Calculated properties

When Ga₁₁In₁₂Ge₂P₂₃ (P3m1) is calculated with r²SCANh, the volumetric mass density is 4.51 g/cm³ and the decomposition energy (negative if stable) is 80 meV/atom.
When a (01-11)-oriented surface of ZnH₂O (P3m1) is calculated with r²SCAN, the E_surf is 0.31 J/m2.
We ran r²SCAN+rVV10 on In₇ZnLiTe₈ (R3m) and found that its volumetric mass density is 5.53 g/cm³, its decomposition energy (negative if stable) is 22 meV/atom and its cohesive energy E_c is 2.94 eV atom⁻¹.
We ran r²SCAN on NiIr3Si4 (P21/m) and found that its modulus of rigidity (G) is 99 GPa and its E is 258 GPa.
We ran r²SCAN+rVV10 on KS₉ (C2) and found that its volumetric mass density is 1.94 g/cm³, its decomposition energy (negative if stable) is 35 meV/atom and its cohesive energy E_c is 3.08 eV atom⁻¹.
We ran HSE06 on Nb₂TaTi₄CuPb₂Ba₄O₂₂ (P4/mmm) and found that its computed band gap E_g is 1.71 eV.
When a (11-2)-oriented surface of WBa₄O₇ (C2/c) is calculated with r²SCAN, the E_surf is 0.65 J/m2.
We ran r²SCAN on Fe3Cd (P42/mcm) and found that its cell volume per atom is 14.0 A^3/atom.